DFT results

Calculations on Mg in place of Si at the (113) twin boundary in C54-phase TiSi2 (solute coverage 2.79 nm⁻², axes a < b < c) with r²SCAN + Landauer transport (remark: this method missed its lab check on pure metals' clean boundaries; may not be converged) yield a specific resistance added to the clean boundary's of 0.24 fΩ m², a specific resistance of 1.91 fΩ m², a mean electron reflection probability of 53.5 % and a Landauer conductance per area of 0.2792 ×10¹⁵ S/m².
Calculations on the aqueous oxidation of the Si-Si bond of Si(SiH3)2F-SiH3 (a cluster model of silicon) by peracetic acid with HF (3 further explicit waters, etchant at 1 mol/L, its parts already together, multistep oxidation) with ωB97M-V/C-PCM//B3LYP-D4 (remark: this method missed its lab check) yield a Gibbs energy barrier at 25 °C (largest rise from the reactants or any minimum reached first) of 99.7 kJ/mol and a log10 of the Eyring rate per bond in s⁻¹ (25 °C, 1 mol/L of preassociated etchant) of -4.7.
With RPBE//rev-vdW-DF2, we obtain for the reaction Ir(hfac)(CO)* → Ir(hfac)* + CO* on Ir(100) (hfac: hexafluoroacetylacetonate) (remark: this method puts whole depositions too far uphill; a bond is so stretched that an adsorbate may be little more than its pieces) a reaction energy (each species adsorbed separately) of 0.12 eV.
Calculations on the reaction CO2* → CO* + O* on Si-terminated tetragonal WSi2(112) precovered with 12.9 O per nm² (1.24 nm² cell) with harmonic transition-state theory on rev-vdW-DF2 (remark: this method missed its lab check on clean surfaces' barriers; the surface itself rearranges; the layer rearranges into a higher form than its reference, and a lower one may exist; may include a further rebuilding of the surface) yield a log10 of the forward rate constant in s⁻¹ (200 °C) of 0.3, a log10 of the forward rate constant in s⁻¹ (300 °C) of 2.7, a log10 of the forward rate constant in s⁻¹ (400 °C) of 4.4, a log10 of the backward rate constant in s⁻¹ (300 °C, per site at unit coverages) of -3.0 and a log10 of the reaction probability per collision from the gas (300 °C, if the layer doesn't block it) of -8.0.